{"formula": "AgSbO₂", "sg": "P2₁/m", "xc": "PBEsol", "crystal density [g/cc]": 6.401, "avg. NN distance r_NN [Å]": 2.037, "lattice constant a [Å]": 5.796, "lattice parameter b [Å]": 4.129, "unit cell dimension c [Å]": 6.346, "angle between the a and c axes of the conventional cell [°]": 116.6}
{"formula": "Sn4S7O", "sg": "R3m", "xc": "r2SCAN", "Debye temperature (elastic) [K]": 318.6}
{"formula": "Al₂TbGe₂", "sg": "P-3m1", "xc": "PBEsol+SOC", "density of electronic states g(E) within roughly 0.2 eV on either side of the Fermi level [states/eV per atom]": 1.671, "maximum local spin moment [Bohr magnetons]": 5.580, "maximum absolute m_orb over all atomic sites [Bohr magnetons]": 1.809}
{"formula": "CdCl2-type CoCl₂", "case": "2D form, 3 ML", "xc": "r²SCAN+SOC", "VBM depth below vacuum [eV]": 6.90}